Computed values

- beta-Si3N4 (0001) surface, 6.0 NH2/nm² + 6.0 NH/nm², reaction N-H* + Ni(iPr-amd)2 → N-Ni(iPr-amd)* + HiPr-amd (first ligand exchange; iPr-amd = N,N'-diisopropylacetamidinato), lateral cell area of 1.50 nm²: HSE06-D3(BJ)//r2SCAN+rVV10 (remark: r2SCAN+rVV10 missed its lab check on barriers; a higher saddle may lie on the way; a spin crossing wasn't calculated; the path ends above the lowest product, and the step's own rise may be far lower) overall barrier (largest rise from any state to a later one, desorption included) 1.65 eV